DFT results

AuRb₂CsF₄ [Imm2, No. 44] / r2SCAN+D3(BJ) (remark: without LO-TO splitting) / highest Γ-point phonon frequency 336 cm^-1
Al₂Co₂Ti [I4/mmm, No. 139] / HSE06 (remark: doubtful: it relaxed to a cell whose proportions differ from the given one's by over 8%) / average DOS within approximately ±0.2 eV of the Fermi level 0.434 states/eV per atom / spin polarization near the Fermi level -15.97 % / largest on-site spin moment 1.855 μB
BiRbSeTe [R3m, No. 160] / MACE-MPA-0 (machine-learned potential) / compression modulus 22 GPa
BeLiAs [P6₃mc, No. 186] / AM05 / electron band mass 0.42 m0
HfCo₂Si₂ [I4/mmm, No. 139] / LDA / volume 13 Å^3/atom
Ni₂PtPdGeSi [P4mm, No. 99], -1.6% [110] uniaxial strain / HSE06 / volume 13 Å^3/atom
Hf2S [P-3m1] / r2SCAN+SOC / average DOS within approximately ±0.4 eV of the Fermi level 0.274 states/eV per atom
GaTaTiC [P3̄m1, No. 164] / PBEsol+DMFT / highest long-lived on-site d-electron moment in the paramagnetic (PM) phase 0.072 μB / maximum instantaneous local moment of a d shell 1.555 μB / quasiparticle mass renormalisation 1.043
Mg₂Ti [P6/mmm, No. 191] / PBEsol / compression modulus 59 GPa
Bi₂Cu₂O₂SSe [P4mm, No. 99] / r2SCAN+D3(BJ) (remark: without LO-TO splitting) / highest Γ-point phonon frequency 439 cm^-1
Ag₂La₂Sr₂Se₃S₃ [Cm, No. 8] / PBEsol (remark: doubtful) / ε_s 17
TeO₃ [P6₃22, No. 182] / PBEsol (remark: without LO-TO splitting) / highest Γ-point phonon frequency 759 cm^-1
Al₆N₅P [P31m, No. 157], (0001) plane strained biaxially by +2.4% / HSE06 / computed bandgap 4.1 eV
La₆As₂Se₃S [C2, No. 5] / PBEsol / formation energy -1.9 eV atom⁻¹
Cs₂TeF₄Cl₂ [I4/mmm, No. 139] / r2SCAN / volume 31 Å^3/atom
V₂WN [C2/m, No. 12] / PBEsol / formation energy -0.7 eV atom⁻¹
GaInAg₂Se₂Te₂ [C2, No. 5], (001) plane strained biaxially by +1% / HSE06 / lattice parameter along the a axis 8.975 angstrom / length of lattice vector b 12.07 angstrom / unit cell dimension c 6.217 angstrom / ρ 5.648 g/cm3 / ⟨d_NN⟩ 2.589 angstrom / minimum distance from Se to its nearest neighbors 2.454 angstrom
K2SeI4 [I4/mmm], +3.38% shear strain between [001] and [110] / DD-r2SCANH / computed bandgap 3.1 eV
Ba₄Ge₃O₁₀ [I4/mmm, No. 139] / rigid-ion Morse (force field) / Hill-averaged shear modulus G_H 60.25 GPa / modulus of elasticity (Hill average) 158.9 GPa / single-crystal elastic constant C11 192.9 GPa / single-crystal elastic constant C12 117.9 GPa / single-crystal elastic constant C13 117.8 GPa / single-crystal elastic constant C33 223.0 GPa
SiPtO₄ [P2/m, No. 10] / PBEsol / electron band mass 1.04 m0
ZnCd₂Be₂Te₅ [R3m, No. 160] / PBEsol (remark: doubtful) / ε_s 11
Cd3ZnSeTe3 [R3m], -0.75% biaxial strain in the (10-10) plane / HSE06 (remark: without LO-TO splitting) / highest Γ-point phonon frequency 214 cm^-1
LiAgPb2I6 [R3], at 8 GPa / HSE06 / computed direct gap E_g,dir 3.309 eV
AlB₄N₅ [I4̄, No. 82], 6 GPa / r2SCAN / volume 7 Å^3/atom